GGA-PBEsol gives Hf2MoCo6Al3 (P4/mmm, tetragonal) (on the lattice of Ti2MoCo6Al3) an average nearest-neighbor distance of 2.458 angstrom and a ⟨dNN⟩ (Hf site, 8-fold coordination) of 2.593 angstrom.
r²SCAN gives IrAlO4 (I41md, tetragonal) (+2% uniaxial strain along [110], other dimensions held) an average nearest-neighbor distance of 1.901 angstrom, a min. Ir–1NN distance of 1.934 angstrom and a maximum distance from Ir to its first-shell neighbors of 1.988 angstrom.
r²SCAN predicts that Ru2PtCu4Al3 (P3m1, trigonal) (on the lattice of Co2PtCu4Al3) has an average nearest-neighbor distance of 2.416 angstrom and an avg. 1NN shell distance (Ru site) of 2.659 angstrom.
HSE predicts that NaAlSiSe4 (I-4, tetragonal) (on the lattice of NaAlSiS4) has an average nearest-neighbor distance of 2.336 angstrom and a ⟨dNN⟩ (Se site, 2-fold coordination) of 2.303 angstrom.
r²SCAN predicts that Mg5Pd4Pt (P4/mmm, tetragonal) (+3.38% shear strain between [100] and [001]) has an average nearest-neighbor distance of 2.695 angstrom, a min. Pd–1NN distance of 2.692 angstrom and a maximum distance from Pd to its first-shell neighbors of 3.374 angstrom.
HSE06+D3 gives Zr2SnS6 (P-3m1, trigonal) (-3.6% biaxial strain in the (0001) plane, other dimensions held) an average nearest-neighbor distance of 2.526 angstrom, a min. S–1NN distance of 2.523 angstrom and a maximum distance from S to its first-shell neighbors of 2.527 angstrom.
r²SCAN+D3(BJ) predicts that Cu2MoCl6 (R-3, rhombohedral) (+1.5% biaxial strain in the (0001) plane, other dimensions held) has an average nearest-neighbor distance of 2.240 angstrom, a min. Cl–1NN distance of 2.218 angstrom and a maximum distance from Cl to its first-shell neighbors of 2.415 angstrom.
HSE predicts that cubic perovskite strontium tin oxide (+3% biaxial strain in the (111) plane, other dimensions held) has an average nearest-neighbor distance of 2.237 angstrom, a min. Sr–1NN distance of 2.900 angstrom and a maximum distance from Sr to its first-shell neighbors of 2.957 angstrom.